| Formula | Symmetry | Case | Functional | Remark | Result |
|---|---|---|---|---|---|
| CuPd2Sn2 | P-3m1, No. 164 | - | hybrid DFT (HSE06) | without LO-TO splitting | highest phonon wavenumber at q = 0 (without LO–TO splitting) 184 cm-1 |
| BiIn2Ni4SbTi4 | I-4, No. 82 | (001) in-plane biaxial strain of -1.5% | DFT (LDA) | - | volume per atom 16 Å3/atom |
| Zr2V2SnGe | Imma | - | hybrid DFT (HSE06) | - | B0 146 GPa |
| LiNSeSr2 | P4/mmm, No. 123 | - | DFT-PBEsol | - | ΔHf -1.2 eV per atom |
| CeIrPt | Imma, No. 74 | - | DFT (LDA) | - | ΔHf -0.8 eV per atom |
| AgInSn2 | P4/mmm | +6.75% shear strain between [100] and [001] | DFT (r2SCAN) | - | lowest zone-center optical phonon frequency (negative if imaginary) 15.21 cm-1 |
| CrB-type vanadium monoboride | - | - | rSCAN | - | electronic DOS in a window of about ±0.2 eV centered on the Fermi energy 0.292 states/eV per atom; average band velocity magnitude at EF 4.119 10⁵ m/s |
| CdZn2SeTe2 | P2 | +2.4% uniaxial strain along [010] | DFT-PBEsol | without LO-TO splitting | highest phonon wavenumber at q = 0 (without LO–TO splitting) 196 cm-1 |
| AuCaLi | Imm2, No. 44 | - | DFT (LDA) | without LO-TO splitting | highest phonon wavenumber at q = 0 (without LO–TO splitting) 407 cm-1 |
| AlFeH6 | R-3, No. 148 | - | hybrid DFT (HSE06) | - | ΔHf 0.2 eV per atom |
| Cd3Se2Sn3Te4 | C2/m, No. 12 | - | PET-MAD-S 1.6 (machine-learned potential) | - | ΔHf -0.4 eV per atom |
| HgMg3O4 | C2/m, No. 12 | - | TM | - | theoretical band-gap energy 1.1 eV |
| Al2NiRh | Fm-3m, No. 225 | - | DFT (LDA) | - | volume per atom 12 Å3/atom |
| Au2In | Cmc21, No. 36 | - | PET-OMat-S (machine-learned potential) | doubtful: it relaxed to a cell whose proportions differ from the given one's by over 8% | volume per atom 21 Å3/atom |
| Ba2MgTe2F2 | P-4m2 | - | DFT (LDA) | - | theoretical direct gap Eg,dir 2.257 eV |
| BaO3Pd | C2/m, No. 12 | - | DFT-PBEsol | - | volume per atom 15 Å3/atom |